DFT results

hexagonal Ge1 Ir1 Ni1 (No. 194) / rSCAN (remark: doubtful: it includes the strain energy of another functional's geometry) / enthalpy of formation: -0.1 eV/atom
Ti2TaVO8 (Cmm2) / DFT (r2SCAN) (remark: doubtful: it includes the strain energy of another functional's geometry) / enthalpy of formation: -3.1 eV/atom
rhombohedral ordered In0.5Ga0.5Se (No. 160) / PBE+D3(BJ) / enthalpy of formation: -0.5 eV/atom
rhombohedral ordered AlSe0.5S0.5 (No. 160) / PET-OMAD-S+D3(BJ) (machine-learned potential) / enthalpy of formation: -0.7 eV/atom
hexagonal C1 Mo2 N2 Ta1 (No. 187) / PET-OMAD-S (machine-learned potential) / enthalpy of formation: -0.7 eV/atom
orthorhombic Ga2 O5 Si1 (No. 58) / SevenNet-l3i5+D3(BJ) (machine-learned potential) / enthalpy of formation: -2.2 eV/atom
tetragonal Nb1 O6 Sr2 Ti1 (No. 123) / SevenNet-l3i5 (machine-learned potential) / enthalpy of formation: -3.0 eV/atom
orthorhombic O4 Si1 Ti1 (No. 65) / DFT (PBEsol) / enthalpy of formation: -2.9 eV/atom
ScNbO4 (P-4m2) / DFT (PBE) / enthalpy of formation: -2.9 eV/atom
tetragonal Hf1 Sn1 Te4 (No. 82) / MACE-MPA-0 (machine-learned potential) / enthalpy of formation: -0.3 eV/atom
trigonal S2 Se2 V1 W1 (No. 156) / PBE+D3(BJ) / enthalpy of formation: -0.8 eV/atom
tetragonal Al2 Co1 Rh1 (No. 123) / DFT (LDA) / enthalpy of formation: -0.9 eV/atom
trigonal ordered Hg0.5Zn0.5Se (No. 156) / DFT (LDA) / enthalpy of formation: -0.4 eV/atom
orthorhombic Pb2 Y1 (No. 64) / r2SCAN+rVV10 (remark: doubtful: it includes the strain energy of another functional's geometry) / enthalpy of formation: -0.4 eV/atom; vs experiment: Pb2 Y1 (phase not stated): formation enthalpy = -111.7 kJ/mol (direct isoperibol calorimetry)
hexagonal Mo1 Re1 S4 (No. 187) / MACE-MPA-0 (machine-learned potential) (remark: doubtful: it includes the strain energy of another functional's geometry) / enthalpy of formation: -0.6 eV/atom
In2SbAs (P-4m2), P-4m2 order with 22% unlike pairs / DFT (PBE) / enthalpy of formation: -0.2 eV/atom